Calculated properties

r2SCAN predicts that a Ta–La defect pair (TaHf–LaHf) in HfZrO₄ (Pc) (alloy with ordered site occupancies, energetically preferred defect structure taken separately for each charge) (remark: the supercell may bias an open shell's anisotropy; not checked against measurements) has a lowest principal value of the elastic dipole (positive if it expands the crystal) (charge -1, Fermi level at the valence band top) of 13.3 eV, a middle principal value of the elastic dipole (positive if it expands the crystal) (charge -1, Fermi level at the valence band top) of 18.3 eV and a highest principal value of the elastic dipole (positive if it expands the crystal) (charge -1, Fermi level at the valence band top) of 23.4 eV.

r2SCAN gives a vacancy–F defect pair (VO–FO) in ZrSiO₄ (I4₁/amd) (lowest-energy configuration for each charge state) (remark: not checked against measurements) a lowest principal value of the elastic dipole (positive if it expands the crystal) (charge +1, Fermi level at the valence band top) of -8.2 eV, a middle principal value of the elastic dipole (positive if it expands the crystal) (charge +1, Fermi level at the valence band top) of -3.7 eV and a highest principal value of the elastic dipole (positive if it expands the crystal) (charge +1, Fermi level at the valence band top) of 0.0 eV.

HSEsol gives a Pd-for-Sn substitution (PdSn) in tetragonal rutile SnO₂ (lowest-energy configuration for each charge state) (remark: not checked against measurements) a lowest principal value of the elastic dipole (positive if it expands the crystal) (charge 0) of -7.5 eV, a middle principal value of the elastic dipole (positive if it expands the crystal) (charge 0) of -7.0 eV and a highest principal value of the elastic dipole (positive if it expands the crystal) (charge 0) of -5.9 eV.

HSE06 gives a Zn–C defect pair (ZnAl–CN) in wurtzite AlN (lowest-energy configuration for each charge state) (remark: not checked against measurements) a lowest principal value of the elastic dipole (positive if it expands the crystal) (charge -1, Fermi level at the valence band top) of 0.4 eV, a middle principal value of the elastic dipole (positive if it expands the crystal) (charge -1, Fermi level at the valence band top) of 16.0 eV and a highest principal value of the elastic dipole (positive if it expands the crystal) (charge -1, Fermi level at the valence band top) of 16.0 eV.

HSE06 gives a B–B defect pair (BBe–BBe) in wurtzite BeO (lowest-energy configuration for each charge state) (remark: the pair may not be bound; not checked against measurements) a lowest principal value of the elastic dipole (positive if it expands the crystal) (charge +2, Fermi level at the valence band top) of -9.0 eV, a middle principal value of the elastic dipole (positive if it expands the crystal) (charge +2, Fermi level at the valence band top) of -8.8 eV and a highest principal value of the elastic dipole (positive if it expands the crystal) (charge +2, Fermi level at the valence band top) of 2.8 eV.

r2SCAN gives Si on As's site next to a vacancy of As in zinc-blende GaAs (F-43m) (in its lowest form at each charge) a lowest principal value of the elastic dipole (positive if it expands the crystal) (charge +2, Fermi level at the valence band top) of 8.2 eV, a middle principal value of the elastic dipole (positive if it expands the crystal) (charge +2, Fermi level at the valence band top) of 9.6 eV and a highest principal value of the elastic dipole (positive if it expands the crystal) (charge +2, Fermi level at the valence band top) of 10.1 eV.

r2SCAN predicts that a F–Zr defect pair (Fᵢ–Zr_{Si}) in α-quartz SiO₂ (P3₂21) (lowest-energy configuration for each charge state) (remark: not checked against measurements) has a lowest principal value of the elastic dipole (positive if it expands the crystal) (charge -1, Fermi level at the valence band top) of 5.1 eV, a middle principal value of the elastic dipole (positive if it expands the crystal) (charge -1, Fermi level at the valence band top) of 8.4 eV and a highest principal value of the elastic dipole (positive if it expands the crystal) (charge -1, Fermi level at the valence band top) of 16.7 eV.

r2SCAN gives a F–Na defect pair (Fᵢ–Na_{Ca}) in cubic CaF₂ (lowest-energy configuration for each charge state) (remark: not checked against measurements) a lowest principal value of the elastic dipole (positive if it expands the crystal) (charge 0) of 6.6 eV, a middle principal value of the elastic dipole (positive if it expands the crystal) (charge 0) of 6.9 eV and a highest principal value of the elastic dipole (positive if it expands the crystal) (charge 0) of 7.0 eV.

HSE06 gives Na on Cu's site in Cu2O (Pn-3m) (in its lowest form at each charge) (remark: not checked against measurements) a lowest principal value of the elastic dipole (positive if it expands the crystal) (charge 0) of 4.6 eV, a middle principal value of the elastic dipole (positive if it expands the crystal) (charge 0) of 4.6 eV and a highest principal value of the elastic dipole (positive if it expands the crystal) (charge 0) of 7.0 eV.

r2SCAN gives Pt at an interstitial site (Ptᵢ) in zincite (ZnO) (in the energetically most favorable arrangement on its migration route) (remark: a rival form or path lies close; the supercell may bias an open shell's anisotropy; not checked against measurements) a lowest principal value of the elastic dipole (positive if it expands the crystal) (charge +1, Fermi level at the valence band top) of 17.5 eV, a middle principal value of the elastic dipole (positive if it expands the crystal) (charge +1, Fermi level at the valence band top) of 18.7 eV and a highest principal value of the elastic dipole (positive if it expands the crystal) (charge +1, Fermi level at the valence band top) of 26.1 eV.

HSE06 predicts that B on Si's site next to vanadium (V, which isn't a vacancy) on Si's site in 4H-SiC (P63mc) (in its lowest form at each charge) (remark: the pair may not be bound; not checked against measurements) has a lowest principal value of the elastic dipole (positive if it expands the crystal) (charge -2, Fermi level at the valence band top) of -1.5 eV, a middle principal value of the elastic dipole (positive if it expands the crystal) (charge -2, Fermi level at the valence band top) of -1.3 eV and a highest principal value of the elastic dipole (positive if it expands the crystal) (charge -2, Fermi level at the valence band top) of 2.8 eV.

DD-r²SCAN predicts that a S–B defect pair (SC–BC) in cubic diamond (C) (lowest-energy configuration for each charge state) has a lowest principal value of the elastic dipole (positive if it expands the crystal) (charge -1, Fermi level at the valence band top) of 5.0 eV, a middle principal value of the elastic dipole (positive if it expands the crystal) (charge -1, Fermi level at the valence band top) of 17.4 eV and a highest principal value of the elastic dipole (positive if it expands the crystal) (charge -1, Fermi level at the valence band top) of 67.9 eV.

HSE06 gives a Te–As defect pair (TeSi–AsSi) in diamond cubic Si (Fd3̄m) (lowest-energy configuration for each charge state) (remark: the pair may not be bound) a lowest principal value of the elastic dipole (positive if it expands the crystal) (charge +2, Fermi level at the valence band top) of 7.9 eV, a middle principal value of the elastic dipole (positive if it expands the crystal) (charge +2, Fermi level at the valence band top) of 7.9 eV and a highest principal value of the elastic dipole (positive if it expands the crystal) (charge +2, Fermi level at the valence band top) of 16.0 eV.

DD-r²SCAN predicts that a H–Mg defect pair (Hᵢ–Mg_{Si}) in beta-Si₃N₄ (lowest-energy configuration for each charge state) (remark: not checked against measurements) has a lowest principal value of the elastic dipole (positive if it expands the crystal) (charge -1, Fermi level at the valence band top) of 12.5 eV, a middle principal value of the elastic dipole (positive if it expands the crystal) (charge -1, Fermi level at the valence band top) of 19.7 eV and a highest principal value of the elastic dipole (positive if it expands the crystal) (charge -1, Fermi level at the valence band top) of 21.8 eV.

r2SCAN gives a N–N defect pair (NO–NO) in rhombohedral LaAlO₃ (lowest-energy configuration for each charge state) (remark: rough, as the host's stress is far from linear; depends on the cell's size; not checked against measurements) a lowest principal value of the elastic dipole (positive if it expands the crystal) (charge +4, Fermi level at the valence band top) of 20.1 eV, a middle principal value of the elastic dipole (positive if it expands the crystal) (charge +4, Fermi level at the valence band top) of 23.4 eV and a highest principal value of the elastic dipole (positive if it expands the crystal) (charge +4, Fermi level at the valence band top) of 29.3 eV.

HSEsol gives a vacancy–Be defect pair (VB–BeB) in c-BAs (lowest-energy configuration for each charge state) (remark: the spin is unsure; not checked against measurements) a lowest principal value of the elastic dipole (positive if it expands the crystal) (charge -1, Fermi level at the valence band top) of -12.7 eV, a middle principal value of the elastic dipole (positive if it expands the crystal) (charge -1, Fermi level at the valence band top) of 3.3 eV and a highest principal value of the elastic dipole (positive if it expands the crystal) (charge -1, Fermi level at the valence band top) of 13.6 eV.